Computed values

Q: What does DFT-r2SCAN give for a neutral Li interstitial in Sr2SiS4 (space group Ama2) (28-atom cell, from the pure elements)?
A: The energy of formation is 0.45 eV.

Q: What does OFR2 give for V_As (q = 0) in As (space group P-3m1) (36-atom cell, from the pure elements) (remark: doubtful: it includes the strain energy of another functional's geometry)?
A: The energy of formation is 1.76 eV.

Task: estimate the optPBE-vdW result for Nb_Hf (q = 0) in Hf2NbAl (space group P4/mmm) (32-atom cell, from the pure elements) (remark: doubtful: it includes the strain energy of another functional's geometry).
Answer: energy of formation 0.02 eV

Q: What does DFT-r2SCAN give for V_Ga (q = 0) (5-fold site) in SrAu2Ga2 (space group P4/nmm) (30-atom cell, from the pure elements)?
A: The energy of formation is 1.14 eV.

Task: estimate the DFT-PBEsol result for Sn_Ca (q = 0) (next to 12 Au and 4 Sn) in Ca3Au8Sn3 (space group P-1) (28-atom cell, from the pure elements).
Answer: energy of formation 2.24 eV

Q: What does DFT (LDA) give for Ca_La (q = 0) in CaLa6Te8 (space group I4/mmm) (30-atom cell, from the pure elements) (remark: doubtful: it includes the strain energy of another functional's geometry)?
A: The energy of formation is 0.04 eV.

Q: What does DFT (LDA) give for V_P (q = 0) (site 2 of 4) in B7P4AsSb2 (space group Cm) (28-atom cell, from the pure elements) (remark: doubtful: it includes the strain energy of another functional's geometry)?
A: The energy of formation is 5.83 eV.

Task: estimate the SOGGA result for V_Ti (q = 0) in CaTi2Ga4 (space group I4/mmm) (28-atom cell, from the pure elements) (remark: doubtful: it includes the strain energy of another functional's geometry).
Answer: energy of formation 2.04 eV

Task: estimate the PET-MAD-S 1.6 (machine-learned potential) result for Vac_Ru (q = 0) in V7Ru (space group Im-3m) (32-atom cell, Ru-rich).
Answer: energy of formation 4.53 eV

Q: What does PET-OMAD-S (machine-learned potential) give for C_i (q = 0) in Hf3Zr3TiN8 (space group R-3m) (60-atom cell, from the pure elements)?
A: The energy of formation is 3.53 eV.

Task: estimate the DFT-PBEsol result for C_B (q = 0) in NpB2C (space group R-3m) (24-atom cell, from the pure elements).
Answer: energy of formation 0.85 eV

Q: What does DFT-r2SCAN give for Rh_S (q = 0) (next to 1 Ir and 3 Rh) in IrRh5S8 (space group I-4m2) (28-atom cell, from the pure elements) (remark: doubtful)?
A: The energy of formation is 3.19 eV.